Calculated properties

compound & symmetry & case & theory & remark & result \\
\hline
Si & Fd-3m & ordered alloy with Ge on 1 of 16 Si sites, neutral Si15Ge cell of symmetry F-43m, in shear on (111) along [11-2], other stresses relaxed & RPBE & - & true shear stress (at 1.4% shear strain) 0.74 GPa; true shear stress (at 3.5% shear strain) 1.81 GPa; true shear stress (at 7% shear strain) 3.42 GPa; true shear stress (at 10.5% shear strain) 4.78 GPa; true shear stress (at 14% shear strain) 5.84 GPa; true shear stress (at 17.5% shear strain) 6.60 GPa \\
C & #227 & pure shear stress on the (110) plane in the [1$\bar{1}$0] direction & r2SCAN & - & true shear stress (at 40.2% shear strain) 139.4 GPa; true shear stress (at 42% shear strain) 138.9 GPa; true shear stress (at 45.5% shear strain) 134.3 GPa \\
GaAs & #216 & sheared along [11$\bar{2}$] on the (111) plane with hydrostatic pressure held at 4 GPa, remaining stresses relaxed, stress and strain referenced to the hydrostatically compressed crystal & PBEsol & - & true shear stress (at 21% shear strain) 4.51 GPa; true shear stress (at 24.5% shear strain) 4.57 GPa; true shear stress (at 28% shear strain) 4.54 GPa; true shear stress (at 31.5% shear strain) 4.36 GPa \\
TiN & #225 & pure shear stress on the (110) plane in the [1$\bar{1}$0] direction & PBEsol & past the first instability in r2SCAN & true shear stress (at 14% shear strain) 29.3 GPa; true shear stress (at 17.5% shear strain) 31.7 GPa; true shear stress (at 21% shear strain) 32.1 GPa; true shear stress (at 24.5% shear strain) 31.3 GPa \\
AlN & #186 & ordered alloy with zinc at a site fraction x = 1/8 on the aluminum sublattice, B4 parent lattice, cell formula Al$_{7}$ZnN$_{8}$, cell symmetry P3m1, total charge 0, shear plane (10$\bar{1}$0), shear direction [$\bar{1}$2$\bar{1}$0], all other stresses zero & RPBE & the magnetic moment jumps along the path & true shear stress (at 1.4% shear strain) 1.22 GPa; true shear stress (at 3.5% shear strain) 3.03 GPa; true shear stress (at 7% shear strain) 5.99 GPa; true shear stress (at 10.5% shear strain) 8.69 GPa; true shear stress (at 14% shear strain) 11.4 GPa; true shear stress (at 17.5% shear strain) 13.6 GPa \\
GaN & #186 & wurtzite, (0001)[1$\bar{1}$00] shear at a fixed hydrostatic pressure of 8 GPa, other stress components relaxed, stress and strain relative to the hydrostatic state & RPBE & - & true shear stress (at 1.4% shear strain) 1.23 GPa; true shear stress (at 3.5% shear strain) 3.06 GPa; true shear stress (at 7% shear strain) 6.01 GPa; true shear stress (at 10.5% shear strain) 8.77 GPa; true shear stress (at 14% shear strain) 11.3 GPa; true shear stress (at 17.5% shear strain) 13.4 GPa \\
Ir & Fm-3m & in shear on (111) along [-1-12], other stresses relaxed & r2SCAN & past the first instability in r2SCAN & true shear stress (at 17.5% shear strain) 30.4 GPa; true shear stress (at 19.1% shear strain) 30.5 GPa; true shear stress (at 21% shear strain) 30.3 GPa; true shear stress (at 24.5% shear strain) 28.5 GPa \\
Ru & #194 & pure shear stress on the (10$\bar{1}$0) plane in the [0001] direction & r2SCAN & - & true shear stress (at 14.9% shear strain) 18.7 GPa; true shear stress (at 15.8% shear strain) 17.1 GPa; true shear stress (at 17.5% shear strain) 11.1 GPa \\
Nb & #229 & pure shear stress on the (112) plane in the [$\bar{1}$$\bar{1}$1] direction & RPBE & - & true shear stress (at 19.2% shear strain) 5.92 GPa; true shear stress (at 21% shear strain) 5.98 GPa; true shear stress (at 22.8% shear strain) 5.80 GPa; true shear stress (at 24.5% shear strain) 5.33 GPa \\
W & #229 & pure shear stress on the (110) plane in the [1$\bar{1}$1] direction & r2SCAN & - & true shear stress (at 1.4% shear strain) 2.43 GPa; true shear stress (at 3.5% shear strain) 5.88 GPa; true shear stress (at 7% shear strain) 11.1 GPa; true shear stress (at 10.5% shear strain) 15.4 GPa; true shear stress (at 14% shear strain) 18.2 GPa; true shear stress (at 17.5% shear strain) 19.0 GPa \\
CoSi2 & Fm-3m & fluorite-type structure, under a constant hydrostatic pressure of 8 GPa, in shear on (001) along [110], other stresses relaxed, stress and strain counted from the hydrostatic state & PBEsol & past the first instability in r2SCAN & true shear stress (at 28% shear strain) 24.3 GPa; true shear stress (at 31.5% shear strain) 26.9 GPa; true shear stress (at 35% shear strain) 27.4 GPa; true shear stress (at 36.8% shear strain) 26.8 GPa; true shear stress (at 38.5% shear strain) 25.4 GPa \\
Cu & Fm-3m & under a constant hydrostatic pressure of 4 GPa, in shear on (111) along [11-2], other stresses relaxed, stress and strain counted from the hydrostatic state & RPBE & - & true shear stress (at 1.4% shear strain) 0.45 GPa; true shear stress (at 3.5% shear strain) 1.02 GPa; true shear stress (at 7% shear strain) 1.71 GPa; true shear stress (at 10.5% shear strain) 2.07 GPa; true shear stress (at 12.2% shear strain) 2.14 GPa; true shear stress (at 14% shear strain) 2.15 GPa \\
BN & #216 & pure shear stress on the (111) plane in the [11$\bar{2}$] direction & r2SCAN & - & true shear stress (at 21% shear strain) 55.1 GPa; true shear stress (at 24.5% shear strain) 60.2 GPa; true shear stress (at 28% shear strain) 64.3 GPa; true shear stress (at 30.6% shear strain) 66.9 GPa; true shear stress (at 31.5% shear strain) 67.1 GPa; true shear stress (at 32.4% shear strain) 66.3 GPa \\
MgO & #225 & pure shear stress on the (111) plane in the [$\bar{1}$$\bar{1}$2] direction & PBEsol & past the first instability in r2SCAN & true shear stress (at 17.5% shear strain) 14.2 GPa; true shear stress (at 21% shear strain) 15.3 GPa; true shear stress (at 24.5% shear strain) 15.9 GPa; true shear stress (at 28% shear strain) 16.0 GPa; true shear stress (at 31.5% shear strain) 15.7 GPa; true shear stress (at 35% shear strain) 15.1 GPa \\
CdTe & #216 & pure shear stress on the (111) plane in the [1$\bar{1}$0] direction & r2SCAN & - & true shear stress (at 40.2% shear strain) 2.16 GPa; true shear stress (at 42% shear strain) 2.09 GPa \\
RuAl & #221 & pure shear stress on the (112) plane in the [$\bar{1}$$\bar{1}$1] direction & r2SCAN & - & true shear stress (at 21% shear strain) 17.0 GPa \\
Ni & Fm-3m & in shear on (111) along [11-2], other stresses relaxed & r2SCAN & - & true shear stress (at 15.8% shear strain) 6.29 GPa; true shear stress (at 17.5% shear strain) 6.04 GPa \\
Mo & #229 & sheared along [$\bar{1}$$\bar{1}$1] on the (112) plane with hydrostatic pressure held at 8 GPa, remaining stresses relaxed, stress and strain referenced to the hydrostatically compressed crystal & PBEsol & - & true shear stress (at 1.4% shear strain) 2.16 GPa; true shear stress (at 3.5% shear strain) 5.23 GPa; true shear stress (at 7% shear strain) 9.87 GPa; true shear stress (at 10.5% shear strain) 13.9 GPa; true shear stress (at 14% shear strain) 16.5 GPa; true shear stress (at 17.5% shear strain) 17.5 GPa \\
NiAl & Pm-3m & in shear on (123) along [11-1], other stresses relaxed & r2SCAN & - & true shear stress (at 1.4% shear strain) 0.80 GPa; true shear stress (at 3.5% shear strain) 2.10 GPa; true shear stress (at 7% shear strain) 4.30 GPa; true shear stress (at 10.5% shear strain) 6.51 GPa; true shear stress (at 14% shear strain) 8.36 GPa; true shear stress (at 17.5% shear strain) 9.88 GPa \\
Al & #225 & pure shear stress on the (111) plane in the [11$\bar{2}$] direction & PBEsol & - & true shear stress (at 1.4% shear strain) 0.41 GPa; true shear stress (at 3.5% shear strain) 1.01 GPa; true shear stress (at 7% shear strain) 1.96 GPa; true shear stress (at 10.5% shear strain) 2.59 GPa; true shear stress (at 14% shear strain) 3.03 GPa \\
WSi2 & I4/mmm & C11b structure, in shear on (001) along [100], other stresses relaxed & RPBE & - & true shear stress (at 21% shear strain) 33.6 GPa \\
Rh & #225 & pure shear stress on the (111) plane in the [$\bar{1}$$\bar{1}$2] direction & PBEsol & - & true shear stress (at 21% shear strain) 22.3 GPa; true shear stress (at 24.5% shear strain) 22.0 GPa; true shear stress (at 28% shear strain) 20.8 GPa \\
Ta & Im-3m & in shear on (112) along [-1-11], other stresses relaxed & PBEsol & past the first instability in r2SCAN & true shear stress (at 17.5% shear strain) 6.87 GPa; true shear stress (at 19.7% shear strain) 6.97 GPa; true shear stress (at 21% shear strain) 6.94 GPa; true shear stress (at 22.8% shear strain) 6.74 GPa; true shear stress (at 24.5% shear strain) 6.21 GPa \\
SiC & P63mc & 4H polytype, in shear on (10-10) along [-12-10], other stresses relaxed & RPBE & - & true shear stress (at 1.4% shear strain) 2.64 GPa; true shear stress (at 3.5% shear strain) 6.56 GPa; true shear stress (at 7% shear strain) 12.9 GPa; true shear stress (at 10.5% shear strain) 18.7 GPa; true shear stress (at 14% shear strain) 23.9 GPa; true shear stress (at 17.5% shear strain) 28.2 GPa \\
WC & #187 & WC prototype, fully relaxed shear in the (0001)[1$\bar{1}$00] slip system & RPBE & - & true shear stress (at 1.4% shear strain) 4.08 GPa; true shear stress (at 3.5% shear strain) 10.1 GPa; true shear stress (at 7% shear strain) 19.7 GPa; true shear stress (at 10.5% shear strain) 27.7 GPa; true shear stress (at 12.2% shear strain) 30.7 GPa; true shear stress (at 14% shear strain) 32.6 GPa \\
ZnO & P63mc & wurtzite structure, in shear on (11-20) along [0001], other stresses relaxed & r2SCAN & past the first instability in r2SCAN & true shear stress (at 28% shear strain) 10.0 GPa; true shear stress (at 29.4% shear strain) 10.2 GPa; true shear stress (at 31.5% shear strain) 9.92 GPa; true shear stress (at 35% shear strain) 2.26 GPa \\
Ti & P63/mmc & in shear on (10-10) along [-12-10], other stresses relaxed & r2SCAN & in r2SCAN the structure is unstable, or nearly so, even before it's strained; sensitive to the electronic smearing & true shear stress (at 12.2% shear strain) 3.85 GPa; true shear stress (at 14% shear strain) 3.55 GPa \\
MoSi$_{2}$ & #139 & C11b structure, (110)[1$\bar{1}$1] shear superimposed on a constant hydrostatic tensile stress of 2 GPa, other stress components relaxed, stress and strain relative to the hydrostatic state & PBEsol & - & true shear stress (at 1.4% shear strain) 2.57 GPa; true shear stress (at 3.5% shear strain) 6.39 GPa; true shear stress (at 7% shear strain) 12.4 GPa; true shear stress (at 10.5% shear strain) 17.8 GPa; true shear stress (at 14% shear strain) 22.2 GPa; true shear stress (at 17.5% shear strain) 25.6 GPa \\
Au & Fm-3m & in shear on (111) along [-1-12], other stresses relaxed & PBEsol & past the first instability in r2SCAN & true shear stress (at 10.5% shear strain) 2.18 GPa; true shear stress (at 14% shear strain) 2.56 GPa; true shear stress (at 17.5% shear strain) 2.72 GPa; true shear stress (at 21% shear strain) 2.64 GPa; true shear stress (at 24.5% shear strain) 2.45 GPa \\
ZrB2 & P6/mmm & AlB2-type structure, in shear on (10-11) along [-12-10], other stresses relaxed & RPBE & - & true shear stress (at 1.4% shear strain) 3.41 GPa; true shear stress (at 3.5% shear strain) 8.48 GPa; true shear stress (at 7% shear strain) 16.7 GPa; true shear stress (at 10.5% shear strain) 24.1 GPa; true shear stress (at 14% shear strain) 30.6 GPa; true shear stress (at 17.5% shear strain) 35.8 GPa \\
TaN & #187 & WC-type, (0001)[1$\bar{1}$00] shear under a constant hydrostatic pressure of 4 GPa, other stress components relaxed, stress and strain relative to the hydrostatic state & RPBE & - & true shear stress (at 1.4% shear strain) 3.26 GPa; true shear stress (at 3.5% shear strain) 8.09 GPa; true shear stress (at 7% shear strain) 15.7 GPa; true shear stress (at 10.5% shear strain) 22.1 GPa; true shear stress (at 12.2% shear strain) 24.5 GPa; true shear stress (at 14% shear strain) 25.9 GPa \\
InP & #216 & ordered alloy with carbon at a site fraction x = 1/8 on the indium sublattice, neutral In$_{7}$CP$_{8}$ supercell, space group F$\bar{4}$3m, (111)[11$\bar{2}$] shear, all other stress components relaxed & RPBE & - & true shear stress (at 21% shear strain) 2.53 GPa; true shear stress (at 22.8% shear strain) 2.48 GPa; true shear stress (at 24.5% shear strain) 2.04 GPa \\